Task: estimate the r2SCAN+rVV10 shifted to the HSE06 gap result for Sc2YTl3Te6 (C2/m).
Answer: calculated onset above band gap 1.10 eV, onset of direct absorption at 10 per μm 2.31 eV, direct absorption at 589 nm 2.1 per μm and efficiency of an ideal solar cell 0.5 μm thick by direct absorption 8.1 %